Simulation summary

* HfSiO4 (P21/c): GGA-PBE mean nearest-neighbour (NN) distance of silicon for a coordination number of 6 1.845 Å